Simulation summary

| Formula | Space group | System | Method | Result |
|---|---|---|---|---|
| triclinic Na6AsPS4Se4 | No. 1 | (001) biaxial strain, ε = +1% | PBEsol | a-axis lattice constant 7.161 Å; unit-cell edge length b 7.192 Å; lattice parameter c 7.103 Å; mass per unit volume 3.126 g cm⁻³; average nearest-neighbor distance 2.451 Å; shortest S–neighbor distance in the first coordination shell 2.055 Å |
| SrFe5P3 | Cmcm | - | PBE | a-axis lattice constant 3.765 Å; unit-cell edge length b 12.06 Å; lattice parameter c 10.87 Å |
| trigonal InVCSn | No. 156 | at a pressure of 1 GPa | PBE | a-axis lattice constant 3.449 Å; lattice parameter c 7.624 Å; mass per unit volume 6.269 g cm⁻³; average nearest-neighbor distance 2.153 Å; shortest Sn–neighbor distance in the first coordination shell 2.870 Å; distance from tin to the furthest atom in its first coordination sphere 2.881 Å |
| cubic MnFe | No. 221 | under uniaxial strain of +1.5% in the [111] direction | PBEsol | a-axis lattice constant 2.780 Å; mass per unit volume 8.565 g cm⁻³; average nearest-neighbor distance 2.398 Å; shortest Fe–neighbor distance in the first coordination shell 2.398 Å; distance from iron to the furthest atom in its first coordination sphere 2.437 Å; average Poisson strain -0.335 % |